formula  space group  functional  result
Au₆SnBi  No. 25  r²SCAN  Au 5d electron count per atom (filled states) 9.7; centroid of the occupied Au 5d PDOS (EF = 0) -4.48 eV; Sn 5s electron count per atom (filled states) 1.8; centroid of the occupied Sn 5s PDOS (EF = 0) -6.95 eV; Sn 5p electron count per atom (filled states) 2.7; centroid of the occupied Sn 5p PDOS (EF = 0) -3.80 eV
LaIr3Ge2  P6/mmm  r²SCAN  abs. cross section per particle volume (small sphere in water, 400–700 nm) 19 μm²/μm³; abs. cross section per particle volume (small sphere in water, 700–1350 nm) 2.5 μm²/μm³